r2SCAN+U shifted to the HSE06 gap gives orthorhombic Ca<sub>3</sub>Cr<sub>2</sub>O<sub>7</sub> in Cmc2<sub>1</sub>, No. 36 a RI at 589 nm (along a) of 2.66, a refractive index n along [010] at λ = 589 nm of 2.43 and a refractive index n<sub>c</sub> at 589 nm of 2.53.